Simulation summary

According to r2SCAN, ScHfGa4 [Immm] has a colour CIELAB (L*) of 77, a colour CIELAB (a*) of 1, a colour CIELAB (b*) of -3 and a colour CIELAB (C*) of 3.
According to r2SCAN, AuRh2Se4 [Fd-3m] has a colour CIELAB (L*) of 73, a colour CIELAB (a*) of -2, a colour CIELAB (b*) of -4 and a colour CIELAB (C*) of 4.
According to r2SCAN, La2Pt3As [Fmmm] has a colour CIELAB (L*) of 75, a colour CIELAB (a*) of 4, a colour CIELAB (b*) of 1 and a colour CIELAB (C*) of 4.
At the r2SCAN level, MgZnGa6 [P4/mmm] shows a colour CIELAB (L*) of 90, a colour CIELAB (a*) of -1, a colour CIELAB (b*) of -1 and a colour CIELAB (C*) of 2.
At the r2SCAN level, Ag5BS4 [Pmmn] shows a colour CIELAB (L*) of 62, a colour CIELAB (a*) of -3, a colour CIELAB (b*) of -2 and a colour CIELAB (C*) of 3.
According to r2SCAN, Zr2TiGa [P4/mmm] has a colour CIELAB (L*) of 79, a colour CIELAB (a*) of 2, a colour CIELAB (b*) of 6 and a colour CIELAB (C*) of 6.
At the r2SCAN level, LaCuGeF [P4/nmm] shows a colour CIELAB (L*) of 74, a colour CIELAB (a*) of -10, a colour CIELAB (b*) of 4 and a colour CIELAB (C*) of 11.
At the r2SCAN level, Heusler LiNi2Ge [Fm-3m] shows a colour CIELAB (L*) of 76, a colour CIELAB (a*) of -1, a colour CIELAB (b*) of 9 and a colour CIELAB (C*) of 9.
At the r2SCAN level, CoPt2 [I4/mmm] shows a colour CIELAB (L*) of 86, a colour CIELAB (a*) of 1, a colour CIELAB (b*) of 4 and a colour CIELAB (C*) of 4.
At the r2SCAN level, Pt14AgSb [Cmmm] shows a colour CIELAB (L*) of 88, a colour CIELAB (a*) of 0.00, a colour CIELAB (b*) of 6 and a colour CIELAB (C*) of 6.
At the r2SCAN level, WNiB [Pnma] shows a colour CIELAB (L*) of 79, a colour CIELAB (a*) of 0.00, a colour CIELAB (b*) of 3 and a colour CIELAB (C*) of 3.
According to r2SCAN, Mg2RhTe [Cmcm] has a colour CIELAB (L*) of 66, a colour CIELAB (a*) of 2, a colour CIELAB (b*) of 2 and a colour CIELAB (C*) of 3.
According to r2SCAN, Mg3IrIn [P2_1/m] has a colour CIELAB (L*) of 79, a colour CIELAB (a*) of -1, a colour CIELAB (b*) of -1 and a colour CIELAB (C*) of 1.
According to r2SCAN, La4Sn2O [I4/mmm] has a colour CIELAB (L*) of 71, a colour CIELAB (a*) of -1, a colour CIELAB (b*) of 1 and a colour CIELAB (C*) of 1.
At the r2SCAN level, TiNi15Si4 [P4/mmm] shows a colour CIELAB (L*) of 85, a colour CIELAB (a*) of 0.00, a colour CIELAB (b*) of 5 and a colour CIELAB (C*) of 5.
According to r2SCAN, AuZr2O2 [I4/mmm] has a colour CIELAB (L*) of 71, a colour CIELAB (a*) of -1, a colour CIELAB (b*) of 28 and a colour CIELAB (C*) of 28.